Computed values

Calculations on Fe1 I1 Na1 O6 in P312 (under 5 GPa) with PBEsol+U (remark: doubtful) yield a volume of 11.9 Å³ per atom.
Calculations on La2Rh4PtBi3 in P-4m2 with MACE-MPA-0 (machine-learned potential) (remark: without LO-TO splitting) yield a highest zone-center phonon frequency of 182 cm⁻¹.